{"compound": "Hf₃Zn₃N", "space_group": "Fd3̄m", "system": "Ga incorporated on the Zn sublattice (Ga_Zn) (12-fold site), substituted fraction x = 1/12", "method": "HSE06", "DOS near E_F (about ±0.4 eV) [states/eV per atom]": 0.473}
{"compound": "InCrBF₆", "space_group": "P1", "method": "PBEsol", "remark": "doubtful", "unit cell dimension b [Å]": 5.700, "unit-cell edge length c [Å]": 5.762}
{"compound": "Y2Ir3Si5", "space_group": "C2/c", "system": "Ga substituting for Si (site 3 of 3), 1 in 20", "method": "SevenNet-0 (machine-learned potential)", "substitutional energy [eV]": 0.51}
{"compound": "hexagonal Y₂O₃", "space_group": "P3̄m1", "system": "Nb incorporated on the Y sublattice (Nb_Y), substituted fraction x = 1/18", "method": "PBEsol", "total magnetization of the cell [Bohr magnetons]": 2, "maximum spin magnetic moment on a single atom [Bohr magnetons]": 1.038}
{"compound": "ordered InP₀.₂₅As₀.₅Sb₀.₂₅(100) surface", "space_group": "I4̄2m", "system": "15.4-Å-thick slab", "method": "MS-B86bl", "remark": "doubtful", "work function [eV]": 4.38}
{"compound": "Y3Ni8Ga", "space_group": "Cm", "system": "neutral Ga-on-Y antisite (next to 1 Ga, 12 Ni and 3 Y), 36-atom cell", "method": "SG4", "DOS near E_F (about ±0.4 eV) [states/eV per atom]": 0.821}
{"compound": "ordered InSe₀.₇₅S₀.₂₅", "space_group": "Pmm2", "system": "Sn incorporated on the In sublattice (Sn_In) (site 4 of 4), substituted fraction x = 1/16", "method": "r2SCAN+D3(BJ)", "remark": "doubtful: the moment doesn't fit the electron count, so bands are partly filled on this k-mesh", "total magnetization of the cell [Bohr magnetons]": 0.778, "maximum spin magnetic moment on a single atom [Bohr magnetons]": 0.102}
{"compound": "Yb₂GdIn₃", "space_group": "P3̄m1", "method": "PET-OMat-S (machine-learned potential)", "highest Γ-point phonon frequency of the simulation cell [cm-1]": 135.8}
{"compound": "Cu₂CdIn₂Se₅(010) surface", "space_group": "Cm", "system": "4.1-Å-thick slab", "method": "r2SCAN", "conduction band minimum below the vacuum level [eV]": 3.88}
{"compound": "HfSeTe", "space_group": "P3m1", "method": "LDA", "DOS near E_F (about ±0.4 eV) [states/eV per atom]": 0.234}
{"compound": "BaIrO₃", "space_group": "C2/c", "system": "As incorporated on the O sublattice (As_O) (site 5 of 5), substituted fraction x = 1/18", "method": "PBEsol", "DOS near E_F (about ±0.4 eV) [states/eV per atom]": 0.586}
{"compound": "Fe2CoB2", "space_group": "P4/mbm", "system": "(101) surface, 7.6 Å film", "method": "r2SCAN", "remark": "doubtful", "work function [eV]": 4.40}